Computed values

bond-breaking attack by aqueous H$_{2}$O$_{2}$, whose O–O bond stays intact, on the Zr–O bond of the Zr-silicate model cluster Zr(OH)$_{3}$–OSi(OH)$_{3}$, 3 further explicit waters, etchant at 1 mol/L, a path on which the metal first binds the new group / ωB97M-V/C-PCM//B3LYP-D4 (remark: this method missed its lab check; the change with temperature is unreliable; the metal has fewer neighbors than in many solids, so may react far more easily than its film; the metal may hold too few waters; ωB97M-V's barriers on metals are below measured ones; forms with a further bridge, which can be much lower, were left out) / lg(k/s⁻¹) per bond from Eyring theory at 80 °C and c(etchant) = 1 mol/L 4.2
Si–O bond cleavage in Si(OSiH$_{3}$)F$_{2}$-OSiH$_{3}$ (a cluster model of SiO$_{2}$) by OH⁻ in aqueous solution, 3 further explicit waters, etchant at 1 mol/L, associative path / r²SCAN-D4/SMD//B3LYP-D4 (remark: this method missed its lab check; the change with temperature is unreliable) / lg(k/s⁻¹) per bond from Eyring theory at 80 °C and c(etchant) = 1 mol/L 4.3
the aqueous cleavage of the Si-N bond of Si(OPO(OH)2)(OH)2-NHSiH3 (a cluster model of nitride in phosphoric acid) by H3PO4, 3 further explicit waters, etchant at 1 mol/L, associative path / ωB97M-V/C-PCM//B3LYP-D4 (remark: this method missed its lab check; the change with temperature is unreliable; ωB97M-V's Si-N barriers are far below those from measured etch rates) / lg(k/s⁻¹) per bond from Eyring theory at 80 °C and c(etchant) = 1 mol/L 5.5 / lg(k/s⁻¹) per bond from Eyring theory at 160 °C and c(etchant) = 1 mol/L 6.8
Si–Sn bond cleavage in Si(OH)$_{3}$-SnH$_{3}$ (a cluster model of SiGeSn) by HF$_{2}$⁻ in aqueous solution, 3 further explicit waters, etchant at 1 mol/L, associative path / ωB97M-V/C-PCM//B3LYP-D4 (remark: this method missed its lab check; the change with temperature is unreliable) / lg(k/s⁻¹) per bond from Eyring theory at 80 °C and c(etchant) = 1 mol/L 4.8
the aqueous oxidation of the Si-H bond of SiF3-H by H2O2, 3 further explicit waters, etchant at 1 mol/L, multistep oxidation / ωB97M-V/C-PCM//B3LYP-D4 (remark: this method missed its lab check; the change with temperature is unreliable) / lg(k/s⁻¹) per bond from Eyring theory at 80 °C and c(etchant) = 1 mol/L -0.4
breaking of the Si–Cl bond in Si(OH)$_{3}$-Cl by aqueous HF$_{2}$⁻, 3 further explicit waters, etchant at 1 mol/L, associative path / LC-ωPBE-D3(BJ)/SMD//B3LYP-D4 (remark: this method missed its lab check; the change with temperature is unreliable) / lg(k/s⁻¹) per bond from Eyring theory at 80 °C and c(etchant) = 1 mol/L 5.7
aqueous cleavage of the P-O bond of [P(O)(OH)2-OP(O)2(OH)]⁻ by water, 3 further explicit waters, in pure water, direct path with no adduct / DLPNO-CCSD(T)/CBS//B3LYP-D4 plus ωB97M-V/SMD solvation (remark: this method missed its lab check; the change with temperature is unreliable) / log10 of the reaction rate per bond in 1/s from the Eyring equation for pure water at 80 °C -5.3 / log10 of the reaction rate per bond in 1/s from the Eyring equation for pure water at 160 °C -3.0
aqueous Si(OH)$_{2}$F-OSiH$_{3}$ + H$_{2}$SO$_{4}$ reaction (Si–O cleavage, SiO$_{2}$ cluster model), 3 further explicit waters, etchant at 1 mol/L, its parts already together, associative path / LC-ωPBE-D3(BJ)/SMD//B3LYP-D4 (remark: this method missed its lab check; the change with temperature is unreliable) / decadic logarithm of the Eyring–Polanyi rate per bond in s⁻¹ at 80 °C with the pre-formed etchant complex at 1 mol dm⁻³ 0.5 / decadic logarithm of the Eyring–Polanyi rate per bond in s⁻¹ at 160 °C with the pre-formed etchant complex at 1 mol dm⁻³ 0.9